Computed values

crystal	case	theory	remark	adsorption energy per NH3 relative to the bare film (negative if favorable) [eV]
freestanding ZrO2 membrane with (001) faces and 6 cation layers, derived from the polar oIII polymorph (Pca2_1)	polar axis [001], 1 NH3 added to each side of the 27 Å² surface cell, positive and negative refer to the as-cut polarization	r2SCAN on r2SCAN+rVV10 geometries	not checked against measurements; the film left that phase as it relaxed, and what it became depends on the search; rough, as the bare film leaves this phase	-0.901